Computed values

r2SCAN+rVV10 shifted to the HSE06 gap run on NaCaHgBi (F-43m) finished: n_∞ = 5.33, electronic contribution to the dielectric constant = 28.4, refractive index at 589 nm = 2.61, absorption threshold for vertical transitions at α = 1 μm⁻¹ = 0.56 eV, theoretical optical absorption onset relative to E_g = 0.25 eV, absorption threshold for vertical transitions at α = 10 μm⁻¹ = 0.98 eV
r2SCAN+U shifted to the HSE06 gap run on Li4FeSiO6 (C2, monoclinic) finished: n_∞ = 2.05, electronic contribution to the dielectric constant = 4.20, refractive index at 589 nm = 2.14, Δn (long-wavelength limit) = 0.168, birefringence (λ = 589 nm) = 0.203, V_d = 16
r2SCAN shifted to the HSE06 gap run on CrSbS (P213, cubic) finished: n_∞ = 3.74, electronic contribution to the dielectric constant = 14.0, refractive index at 589 nm = 5.47, absorption threshold for vertical transitions at α = 1 μm⁻¹ = 1.70 eV, theoretical optical absorption onset relative to E_g = 0.57 eV, absorption threshold for vertical transitions at α = 10 μm⁻¹ = 1.95 eV
r2SCAN shifted to the HSE06 gap with spin–orbit coupling run on Li2PaF7 (C2/c, monoclinic) finished: n_∞ = 1.57, electronic contribution to the dielectric constant = 2.47, refractive index at 589 nm = 1.59, Δn (long-wavelength limit) = 0.013, birefringence (λ = 589 nm) = 0.014, V_d = 53
r2SCAN+rVV10 shifted to the HSE06 gap run on C6H6O4 (P21/m, monoclinic) finished: n_∞ = 1.64, electronic contribution to the dielectric constant = 2.70, refractive index at 589 nm = 1.66, Δn (long-wavelength limit) = 0.246, birefringence (λ = 589 nm) = 0.261, V_d = 54
r2SCAN+rVV10 shifted to the HSE06 gap run on NaLiHfBr6 (P-31c) finished: n_∞ = 1.92, electronic contribution to the dielectric constant = 3.67, refractive index at 589 nm = 1.97, Δn (long-wavelength limit) = 0.003, birefringence (λ = 589 nm) = 0.001, V_d = 22
r2SCAN shifted to the HSE06 gap with spin–orbit coupling run on Ba7H12At2 (P-6, hexagonal) finished: n_∞ = 2.05, electronic contribution to the dielectric constant = 4.22, refractive index at 589 nm = 2.14, Δn (long-wavelength limit) = 0.014, birefringence (λ = 589 nm) = 0.023, V_d = 16
r2SCAN+rVV10 shifted to the HSE06 gap run on RbNa3Ca4Cl12 (Im-3) finished: n_∞ = 1.64, electronic contribution to the dielectric constant = 2.68, refractive index at 589 nm = 1.66, V_d = 46, absorption threshold for vertical transitions at α = 1 μm⁻¹ = 6.81 eV, theoretical optical absorption onset relative to E_g = 0.03 eV
r2SCAN+rVV10 shifted to the HSE06 gap run on C13H10BrClN2PdS (P-1) finished: n_∞ = 2.11, electronic contribution to the dielectric constant = 4.47, refractive index at 589 nm = 2.43, Δn (long-wavelength limit) = 0.818, birefringence (λ = 589 nm) = 1.342, absorption threshold for vertical transitions at α = 1 μm⁻¹ = 2.33 eV
r2SCAN shifted to the HSE06 gap run on CdAlIO6 (P-31c, trigonal) finished: n_∞ = 1.87, electronic contribution to the dielectric constant = 3.50, refractive index at 589 nm = 1.90, Δn (long-wavelength limit) = 0.046, birefringence (λ = 589 nm) = 0.048, V_d = 38
r2SCAN+U shifted to the HSE06 gap run on MnTiSb2O8 (Cmmm, orthorhombic) finished: n_∞ = 2.16, electronic contribution to the dielectric constant = 4.65, refractive index at 589 nm = 2.42, Δn (long-wavelength limit) = 0.143, birefringence (λ = 589 nm) = 0.017, absorption threshold for vertical transitions at α = 1 μm⁻¹ = 2.09 eV
r2SCAN+U shifted to the HSE06 gap run on NaAgFeCl4 (I212121) finished: n_∞ = 1.78, electronic contribution to the dielectric constant = 3.17, refractive index at 589 nm = 1.82, Δn (long-wavelength limit) = 0.022, birefringence (λ = 589 nm) = 0.029, V_d = 28
r2SCAN shifted to the HSE06 gap run on Rb3MoN3 (Cmcm) finished: n_∞ = 2.23, electronic contribution to the dielectric constant = 4.96, refractive index at 589 nm = 2.57, Δn (long-wavelength limit) = 0.121, birefringence (λ = 589 nm) = 0.607, absorption threshold for vertical transitions at α = 1 μm⁻¹ = 2.22 eV
r2SCAN shifted to the HSE06 gap with spin–orbit coupling run on Sc2Te3 (R-3) finished: n_∞ = 3.38, electronic contribution to the dielectric constant = 11.4, refractive index at 589 nm = 3.87, Δn (long-wavelength limit) = 0.041, birefringence (λ = 589 nm) = 0.681, absorption threshold for vertical transitions at α = 1 μm⁻¹ = 0.81 eV
r2SCAN shifted to the HSE06 gap run on Na2UF8 (I4/mmm) finished: n_∞ = 1.60, electronic contribution to the dielectric constant = 2.57, refractive index at 589 nm = 1.64, Δn (long-wavelength limit) = 0.018, birefringence (λ = 589 nm) = 0.020, V_d = 25
r2SCAN shifted to the HSE06 gap run on Ba2CuZnO4 (P4/mmm, tetragonal) finished: n_∞ = 2.14, electronic contribution to the dielectric constant = 4.57, refractive index at 589 nm = 2.43, Δn (long-wavelength limit) = 0.167, birefringence (λ = 589 nm) = 0.484, absorption threshold for vertical transitions at α = 1 μm⁻¹ = 2.62 eV